Simulation summary

HfNb2Te2 (P4/mmm)
functional: r2SCAN+rVV10
theoretical band gap E_g: 0.00 eV